The (110) surface of InBN2 [I-42d] (7.9 Å film) was studied in HSE06, where its EA equals 3.7 eV. Mg4NbRh5 [P4/mmm] was studied in r2SCAN, where its volume equals 15 Å3/atom.